{"formula": "monoclinic vanadium(V) oxide", "sg": "C2/m", "experiment": "V2O5 (Pmmn): bulk modulus = 50 GPa", "xc": "r²SCAN+U", "K0 [GPa]": 63}
{"formula": "triclinic BiAl₂SbP₂TeS₈", "sg": "P1", "xc": "HSE06 with spin-orbit coupling", "HSE06 band gap including spin-orbit coupling [eV]": 0.27, "VBM spin splitting (HSE06) [meV]": 44, "HSE06 linear spin-splitting constant α_VBM [eV Å]": 0.47, "Rashba contribution to the spin texture at the valence band edge (HSE06) [%]": 20, "uniaxial share of the spin texture around the valence band maximum, calculated with HSE06 [%]": 77, "overall single-axis fraction of the VBM spin texture (HSE06) [%]": 77}
{"formula": "KNbTe2", "sg": "P31m", "xc": "hybrid DFT (HSE06)", "calculated direct band gap [eV]": 1.10}
{"formula": "orthorhombic TiAu₃", "sg": "Pmmn", "xc": "DFT-PBEsol", "atomic volume [A^3/atom]": 16}
{"formula": "tetragonal Mn₃Fe₂N₃", "sg": "I4/mmm", "xc": "DFT (r2SCAN)", "mass density [g cm⁻³]": 6.36, "energy above the lowest-energy combination of other phases [meV per atom]": 42, "cohesive energy of the solid [eV/atom]": 4.57, "electronic DOS g(EF) [per eV per atom]": 0.40}
{"formula": "triclinic nitrosonium hexafluorophosphate", "sg": "P1", "xc": "r²SCAN+rVV10", "calculated bandgap energy [eV]": 3.1}
{"formula": "monoclinic MgNbVIr₃Sb₃", "sg": "Cm", "xc": "DFT (r2SCAN)", "atomic volume [A^3/atom]": 19}
{"formula": "orthorhombic Mg₆NbO₈", "sg": "Pmma", "xc": "DFT (r2SCAN)", "shear modulus [GPa]": 99, "E-modulus [GPa]": 246}
{"formula": "tetragonal ditantalum silicide", "sg": "I4/mcm", "xc": "DFT-PBEsol", "K0 [GPa]": 228}
{"formula": "orthorhombic Ca₄SbBr₅", "sg": "Cmmm", "case": "temperature: 300, bands: hse06, carriers: holes, doping: 19", "xc": "AMSET (r²SCAN's bands fitted to HSE06's, with spin-orbit coupling)", "Seebeck coefficient calculated with AMSET at 300 K and a hole concentration of 10¹⁹ cm⁻³ [μV/K]": 304, "peak thermoelectric power factor (PF) for holes calculated with AMSET at 300 K [μW/(cm K²)]": 8.4, "peak p-type ZT at 300 K with an assumed lattice thermal conductivity": 0.21}
{"formula": "orthorhombic Ca₃Sc₄O₈", "sg": "Cmcm", "xc": "DFT (r2SCAN)", "atomic volume [A^3/atom]": 12}
{"formula": "(011) monoclinic CrCoB₈ surface", "sg": "P2/m", "xc": "DFT (r2SCAN)", "surface energy per unit area [J/m²]": 1.9}
{"formula": "(010) orthorhombic KCuO surface", "sg": "Cmcm", "xc": "DFT (r2SCAN)", "surface energy per unit area [J/m²]": 0.4}
{"formula": "orthorhombic cadmium diarsenide", "sg": "Pna2₁", "xc": "r²SCAN+rVV10", "shear modulus [GPa]": 22, "E-modulus [GPa]": 58}
{"formula": "rhombohedral Sn₂SbSe", "sg": "R3̄m", "xc": "G0W0 from r²SCAN", "G0W0 electron lifetime at 2 eV [fs]": 13.5, "electron λ_inel (2 eV, G₀W₀) [nm]": 15.3, "electron λ_inel (5 eV, G₀W₀) [nm]": 2.4, "τh at 2 eV (G₀W₀) [fs]": 6.0, "inelastic scattering length of holes at 2 eV in the G0W0 approximation [nm]": 4.7}
{"formula": "orthorhombic Be₅O₄F₂", "sg": "Amm2", "case": "temperature: 300", "xc": "DFT (r2SCAN)", "lattice thermal conductivity κL in the c direction at 300 K from the phonon BTE with the r2SCAN functional [W/m·K]": 33.33}
{"formula": "tetragonal TiPd₃", "sg": "I4/mmm", "xc": "DFT-PBEsol", "mass density [g cm⁻³]": 10.48, "energy above the lowest-energy combination of other phases [meV per atom]": 50, "electronic DOS g(EF) [per eV per atom]": 0.52}
{"formula": "trigonal LaZnGa₂AlP₄O", "sg": "P3m1", "xc": "hybrid DFT (HSE06)", "atomic volume [A^3/atom]": 20}
{"formula": "tetragonal CdIn₂SnP₄", "sg": "I4̄", "xc": "hybrid DFT (HSE06)", "calculated bandgap energy [eV]": 1.2}
{"formula": "half-Heusler ScPdBi", "sg": "F-43m", "xc": "DFT (r2SCAN)", "mass density [g cm⁻³]": 8.84, "energy above the lowest-energy combination of other phases [meV per atom]": -143, "cohesive energy of the solid [eV/atom]": 4.38}
{"formula": "rhombohedral Nb₂Fe₄ZnSn", "sg": "R3̄m", "xc": "DFT (r2SCAN)", "highest magnetic moment on any atom [μ_B]": 2.46, "magnetic polarization J [T]": 0.00, "Fermi-level spin polarization magnitude [%]": 0.00, "E(lowest non-FM order) − E(FM) [meV per magnetic atom]": -159}
{"formula": "Ruddlesden–Popper bilayer strontium ruthenate", "sg": "Ccce", "xc": "DFT (r2SCAN)", "remark": "the magnetic order is undecided", "highest magnetic moment on any atom [μ_B]": 1.12, "magnetic polarization J [T]": 0.30, "Fermi-level spin polarization magnitude [%]": 100, "E(lowest non-FM order) − E(FM) [meV per magnetic atom]": 1}
{"formula": "cubic K₃SbTe₃", "sg": "P2₁3", "case": "temperature: 600, bands: hse06, doping: 21", "xc": "Boltzmann transport at a constant relaxation time (r²SCAN's bands fitted to HSE06's, without spin-orbit coupling)", "p-type Seebeck coefficient S (CRTA, p = 10²¹ cm⁻³, T = 600 K) [μV/K]": 173, "hole transport effective mass at 600 K and a carrier density of 10²¹ cm⁻³ [m_e]": 8.58, "p-type Fermi surface complexity factor Nv*K* (10²¹ cm⁻³, 600 K)": 0.3, "maximum p-type power factor at 600 K (τ = 10 fs) [μW/(cm K²)]": 10.0, "maximum p-type power factor along the best axis at 600 K (τ = 10 fs) [μW/(cm K²)]": 10.0, "p-type PF_best/PF_worst at 600 K and the optimal doping for the best axis": 1.0}
{"formula": "tetragonal BaZn₄Se₅", "sg": "P4̄m2", "xc": "r²SCAN+rVV10", "atomic volume [A^3/atom]": 24}
{"formula": "monoclinic SnV₆O₈F₆", "sg": "C2/m", "case": "temperature: 300", "xc": "Boltzmann equation in PET-OMat, on a structure that the potential relaxed and DFT didn't", "off-diagonal share of the lattice thermal conductivity at 300 K in an MLIP-based BTE calculation [%]": 5.12, "relative contribution of four-phonon processes to the scattering of heat-carrying modes at 300 K, from the Boltzmann transport equation with a machine-learned potential [%]": 4.6, "Λ at κ_cum/κL = 0.5 (MLP-based phonon BTE, 300 K) [nm]": 19.7, "κL along a at 300 K (MLIP, BTE) [W/m·K]": 4.12, "phononic thermal conductivity κph parallel to the crystallographic b axis at 300 K from the BTE with a machine learning potential (MLP) [W/m·K]": 17.32, "κph ∥ c (300 K, BTE, ML potential) [W/m·K]": 4.25}
{"formula": "W3MoOs4", "sg": "P-6m2", "xc": "DFT (r2SCAN)", "mass density [g cm⁻³]": 19.61, "cohesive energy of the solid [eV/atom]": 7.62, "electronic DOS g(EF) [per eV per atom]": 0.712}
{"formula": "orthorhombic CsZn₂SnP₃", "sg": "Ama2", "xc": "DFT (r2SCAN)", "atomic volume [A^3/atom]": 24}
{"formula": "hexagonal CaMo₂C₃", "sg": "P6₃/mmc", "xc": "DFT-PBEsol", "calculated bandgap energy [eV]": 0.0}
{"formula": "BeAlB", "sg": "F-43m", "xc": "DFT (r2SCAN)", "atomic volume [A^3/atom]": 10}
{"formula": "cubic Dy₃PbB", "sg": "Pm3̄m", "xc": "DFT (r2SCAN)", "remark": "4f moments left out", "net magnetization [μ_B/atom]": 0.0}
{"formula": "orthorhombic LiBa₂UO₄N", "sg": "Cmme", "xc": "DFT (r2SCAN)", "net magnetization [μ_B/atom]": 0.0}
{"formula": "ZnSb2", "sg": "I41/amd", "xc": "DFT (r2SCAN)", "mass density [g cm⁻³]": 5.63, "energy above the lowest-energy combination of other phases [meV per atom]": 20, "cohesive energy of the solid [eV/atom]": 2.26, "electronic DOS g(EF) [per eV per atom]": 0.07}